Calculated properties

| Formula | System | Method | Remark | Result |
|---|---|---|---|---|
| the reaction Ir(acac)(CO)2* → Ir(CH3C(O)CC(CH3)O)(CO)2* + H* on Ir(111) precovered with 6.2 CH3 per nm² | 1.61 nm² cell, acac: acetylacetonate | harmonic transition-state theory on RPBE//rev-vdW-DF2 | the barrier may be too high, as the path starts above the reactants' lowest state; may be too fast, as any rise to the separated fragments isn't counted | common logarithm of the reaction probability per surface collision from the gas phase at 300 °C, layer blocking not included -43.7 |
| reaction Rh(acac)3* → Rh(CH3C(O)CHC(CH2)O)(acac)2* + H* on Rh(111) precovered with 1.3 acac per nm² | 1.57 nm² cell, acac: acetylacetonate | harmonic transition-state theory on r2SCAN+rVV10//rev-vdW-DF2 | the same calculation in rev-vdW-DF2 missed its lab check on clean surfaces' barriers; any barrier to entering the layer is left out; the slab's lower magnetic state isn't used; may be too fast, as any rise to the separated fragments isn't counted | common logarithm of the reaction probability per surface collision from the gas phase at 300 °C, layer blocking not included 0.0 |
| reaction NH3* → NH2* + H* on Ru(0001) precovered with 2.0 tmm per nm² | 1.02 nm² cell, tmm: trimethylenemethane | harmonic transition-state theory on RPBE//rev-vdW-DF2 | any barrier to entering the layer is left out | common logarithm of the reaction probability per surface collision from the gas phase at 300 °C, layer blocking not included -10.6 |
| MoOCl4* → MoOCl3* + Cl* on Mo(110) precovered with 10.7 Si/nm² | supercell area of 1.12 nm² | harmonic transition-state theory on r2SCAN+rVV10//rev-vdW-DF2 | the same calculation in rev-vdW-DF2 missed its lab check on clean surfaces' barriers; may be too fast, as any rise to the separated fragments isn't counted | log10 of the reactive sticking coefficient at 300 °C 0.0 |
| reaction Cu(P(CH3)3)(acac)* → Cu(P(CH3)3)* + acac* on Al-terminated θ-CuAl2(001) | acac: acetylacetonate | harmonic transition-state theory on r2SCAN+rVV10//rev-vdW-DF2 | the same calculation in rev-vdW-DF2 missed its lab check on barriers; the barrier may be too low, as DFT didn't follow the whole path | log10 of the reactive sticking coefficient at 300 °C 0.0 |